Compound  Case  Theory  Remark  Result
aqueous cleavage of the Si-C bond of Si(OH)3-CH2OH (a cluster model of a low-k film, as made or after a plasma) by HF  3 added explicit waters, c(etchant) = 1 mol/L, associative path instead of the lowest path located  DLPNO-CCSD(T)/CBS//B3LYP-D4 plus ωB97M-V/SMD solvation  this method missed its lab check  Gibbs energy barrier at 25 °C (largest rise from the reactants or any minimum reached first) 163.7 kJ/mol
Si-O bond breaking by H2O, with assistance from NH₃, in the water-solvated SiF₃-OSi(OH)₃ cluster model of SiO₂  3 added explicit waters, c(etchant) = 1 mol/L, associative path instead of the lowest path located  PBE0-D3(BJ)/SMD//B3LYP-D4  this method missed its lab check  Gibbs energy barrier at 25 °C (largest rise from the reactants or any minimum reached first) 71.0 kJ/mol
H₂O₂-induced Ge–Ge bond oxidation in a GeH(GeH₃)F-GeH₃ cluster modeling elemental Ge under aqueous conditions  3 additional H2O treated explicitly, etchant at 1 mol dm⁻³, oxidation in one elementary step as an alternative to the lowest route found  LC-ωPBE-D3(BJ)/SMD//B3LYP-D4  this method missed its lab check; ωB97M-V's barriers for Ge and SiGe are far above those from measured etch rates  Gibbs energy barrier at 25 °C (largest rise from the reactants or any minimum reached first) 158.1 kJ/mol
Ge–Si bond oxidation in GeH(SiH₃)F-SiH₃ (SiGe cluster model) by aqueous H₂O₂  1 M etchant, 3 extra explicit solvent waters, competing path to the lowest found, oxidation in multiple steps  LC-ωPBE-D3(BJ)/SMD//B3LYP-D4  this method missed its lab check; ωB97M-V's barriers for Ge and SiGe are far above those from measured etch rates  Gibbs energy barrier at 25 °C (largest rise from the reactants or any minimum reached first) 121.0 kJ/mol
the aqueous cleavage of the Ge-Ge bond of GeH2(GeH3)-GeH3 (a cluster model of germanium) by water (helped by HF)  3 further explicit waters, etchant at 1 mol/L, direct path with no adduct  PBE0-D3(BJ)/SMD//B3LYP-D4  this method missed its lab check; ωB97M-V's barriers for Ge and SiGe are far above those from measured etch rates  Gibbs energy barrier at 25 °C (largest rise from the reactants or any minimum reached first) 169.7 kJ/mol; log10 of the Eyring rate per bond in s⁻¹ (25 °C, 1 mol/L of etchant) -16.9
cleavage of the Zr–O bond by HF in water for the Zr(OH)₂F-OZr(OH)₃ cluster model of ZrO₂  3 additional explicit water molecules, 1 M etchant, alternative to the lowest pathway found, incoming group binds to the metal first  ωB97M-V/C-PCM//B3LYP-D4  this method missed its lab check; the metal has fewer neighbors than in many solids, so may react far more easily than its film; the metal may hold too few waters; ωB97M-V's barriers on metals are below measured ones; forms with a further bridge, which can be much lower, were left out  Gibbs energy barrier at 25 °C (largest rise from the reactants or any minimum reached first) 60.3 kJ/mol
reaction of the AlN model cluster Al(OH)₂(H₂O)-NHAl(OH)₂(H₂O) with HF₂⁻ and NH₄⁺ in water that breaks the Al–N bond  with 3 extra waters treated explicitly, 1 mol L⁻¹ preassembled etchant, metal first coordinates the incoming group  ωB97M-V/SMD//B3LYP-D4  this method missed its lab check; the metal has fewer neighbors than in many solids, so may react far more easily than its film; the metal may hold too few waters; ωB97M-V's barriers on metals are below measured ones; forms with a further bridge, which can be much lower, were left out  Gibbs energy barrier at 25 °C (largest rise from the reactants or any minimum reached first) 41.7 kJ/mol; log10 of the Eyring rate per bond in s⁻¹ (25 °C, 1 mol/L of preassociated etchant) 5.5
Si–Si bond oxidation in Si(SiH₃)F₂-SiH₃ (Si cluster model) by aqueous ClO⁻  3 more waters included explicitly, 1 mol dm⁻³ etchant, oxidation proceeds stepwise  PBE0-D3(BJ)/SMD//B3LYP-D4  this method missed its lab check; rough, as its top isn't a saddle  Gibbs energy barrier at 25 °C (largest rise from the reactants or any minimum reached first, even off the path) 41.0 kJ/mol; log10 of the Eyring rate per bond in s⁻¹ (25 °C, 1 mol/L of etchant) 5.6